We ran r²SCAN on Th2PbN2 [I4/mmm] and found that its Fermi-level density of states is 0.32 per eV per atom.
We ran r²SCAN on ZrRhGe2 [Pbam] and found that its Fermi-level density of states is 0.59 per eV per atom.
We ran r²SCAN+rVV10 on SnY6Si2Te3 [C2/m] and found that its Fermi-level density of states is 0.14 per eV per atom.
We ran r²SCAN on V6SiC3 [P21/m] and found that its Fermi-level density of states is 0.54 per eV per atom.
We ran r²SCAN on AlZnB [P-3m1] and found that its Fermi-level density of states is 0.19 per eV per atom.
When PtPd6Si [R-3] is calculated with r²SCAN, the Fermi-level density of states is 0.53 per eV per atom.
When Rh9YLa2 [R-3m] is calculated with r²SCAN, the Fermi-level density of states is 0.99 per eV per atom.
We ran r²SCAN on ZnPd8Sb2 [Immm] and found that its Fermi-level density of states is 0.28 per eV per atom.